Computed values

Within MACE-MPA-0 (machine-learned potential), Fe3 Li1 Na2 O6 (space group C2/m, no. 12) (remark: doubtful: the cell and its end members may not have kept one structure) is found to have a ΔE_mix vs. R-3m NaFeO2 and R-3m LiFeO2 of 17.14 meV per atom.